Simulation summary

With r2SCAN, we obtain for SrHg(CO3)2 (R-3) a formation energy per atom of -1.72 eV atom⁻¹.

Calculations on ZnGd4Li (P4/mmm) with PBE yield a magnetic moment per atom of 0.00 μB per atom.

With r2SCAN, we obtain for VPbKO4 (Ama2) a calculated band gap Eg of 2.94 eV.

With HSE06, we obtain for MnNiAc2O6 (R-3) a calculated direct gap Eg^dir of 3.62 eV and a density of 9.18 g/cc.

Calculations on Ag2NiBr6 (R-3) with r²SCAN+rVV10 yield a calculated band gap Eg of 0.00 eV.

Calculations on Rb6OI2 (Fm-3m) with r²SCAN+rVV10 yield a magnetic moment per atom of 0.00 μB per atom.

With PBE, we obtain for CuNi4B4 (Immm) a cell volume per atom of 8.6 Å3/atom.

Calculations on Na5BO4 (Pmmn) with PBE yield a magnetic moment per atom of 0.00 μB per atom.